First-principles data

compound, case, method, remark, result
adsorbate-free (0001) surface of the α polymorph of Al2O3, "band of the rock of CH3 bonded to Si (mixed with the antisymmetric Si-C stretch of CH3 bonded to Si; the 3rd highest in wavenumber of 3 such; 2 modes per cell) at the reacting site after the step SiMe3(NMe2) → SiMe3* + NMe2*, 1.4 nm² surface cell", GGA-PBEsol, not checked against measurements; the product may have lower forms, IR intensity per cell with the field normal to the surface 2.6 km/mol
electron-induced dipolar dissociation of gaseous SnFCl3 into F⁻ and SnCl3⁺, -, CCSD(T)//ωB97X-D3(BJ), not checked against measurements, thermodynamic energy threshold E_thr at 0 K 10.01 eV
OH-terminated amorphous SiO2 (4.1 OH nm⁻²), "reaction O-H* + HfI4 → O-HfI3* + HI at a full inhibitor layer of acetic acid (bound by AcOH + OH* → C2H3O2* + H2O; 3.4 per nm²), surface cell area 1.45 nm²", ωB97M-V//r2SCAN+rVV10, not checked against measurements; one patch of a glass that a learned potential made; the slab has a lower form, "reaction energy before product desorption, relative to the separated reactants -1.39 eV; overall energy change of reaction from isolated reactants to isolated products -0.86 eV"
interstitial H near the interface of pseudomorphic Al0.25Ga0.75N on GaN(0001), "0.1 Å into the Al0.25Ga0.75N from interface 2, the N face, (000-1), of GaN against Al0.25Ga0.75N, bonded to 1 Ga + 1 N at charge +1, bonded to 1 Al + 2 Ga at charge -1", r²SCAN, one site in one model; its depth differs with its charge; the same calculation in HSE06 missed its lab check, +1/-1 trap level above the GaN valence band edge 2.16 eV
clean TiN(100), "bis(cyclopentadienyl)dihydridomolybdenum adsorbed on a full inhibitor layer of bis(dimethylamino)dimethylsilane (bound by SiMe2(NMe2)2 → SiC4H12N* + C2H6N*; 1.1 per nm²), surface cell area 1.78 nm²", transition-state theory on r2SCAN+rVV10, not checked against measurements; its electronic state is in doubt; with estimated vibrations, "k_B T² d ln k_des/dT for molecular desorption at 250 °C 0.60 eV; log10 A (s⁻¹), molecular desorption, 250 °C 17.0; log10(k_des/s⁻¹) for molecular desorption at 150 °C 9.9; log10(k_des/s⁻¹) for molecular desorption at 250 °C 11.3; log10(k_des/s⁻¹) for molecular desorption at 350 °C 12.2"
aqueous [GeCl(OH)4]⁻, "trigonal bipyramidal, singlet", ωB97M-V/SMD//B3LYP-D4 with no outer waters, -, Ge–Cl Wiberg bond index 0.37; lowest Ge–OH WBI 0.67; maximum Ge–OH Wiberg bond index 0.74
unimolecular gas-phase decomposition of (CF3)2CO to CF3CO + CF3, parent molecule: hexafluoroacetone, ωB97M-V//ωB97X-D3(BJ), not checked against measurements, 0 K bond dissociation energy 3.54 eV
pseudomorphic Cu on graphene, -, r2SCAN+rVV10, this method missed its lab check on wetting, "ΔE_f (ML 1) per atom vs. unstrained bulk metal, negative for wetting 0.91 eV; layer-resolved formation energy per atom, ML 2, relative to unstrained bulk metal 0.20 eV; layer-resolved formation energy per atom, ML 3, relative to unstrained bulk metal 0.01 eV; excess surface energy of the monolayer-covered substrate over the bare substrate, bulk-metal reference 2.79 J/m^2; monolayer binding energy per adatom, relative to atoms in vacuum, for the first ML (> 0 if bound) 3.23 eV"